Calculated properties

tetragonal Hg3Cs2Te4 (P4_2/mbc) was studied in HSE06, where its calculated smallest direct gap equals 1.99 eV. monoclinic V2CdO6 (Pm) was studied in r2SCAN+rVV10, where its net magnetization equals 0.00 μ_B/atom. tetragonal ordered Cs0.5Li0.5BF4 (P-4) was studied in r²SCAN, where its net magnetization equals 0.00 μ_B/atom. Within PBE, orthorhombic AuPdTbGe (Pna2_1) is found to have an E_f of -0.77 eV atom⁻¹.